Calculated properties

We ran r2SCAN on Mn(IO3)2 (space group P21) and found that its bulk modulus is 31 GPa. We ran r2SCAN on Au1 Pt1 Ti1 (space group P4/nmm, tetragonal) and found that its bulk modulus is 191 GPa. When Al2 Au1 Ba1 Si1 (space group I4mm, tetragonal) is calculated with r2SCAN, the bulk modulus is 72 GPa. We ran r2SCAN on Cd1 Cu2 Ge1 S4 (space group I-42m, tetragonal) and found that its bulk modulus is 77 GPa. When monoclinic NiCo2Se4 is calculated with r2SCAN, the bulk modulus is 81 GPa. We ran r2SCAN on Ba1 Cu1 Ni1 Zn1 (space group R3m, rhombohedral) and found that its bulk modulus is 58 GPa. We ran r2SCAN on Hg3 Li1 (space group P6_3/mmc, hexagonal) and found that its bulk modulus is 31 GPa. When BiCoO3 (space group Pnma) is calculated with r²SCAN+U, the bulk modulus is 164 GPa.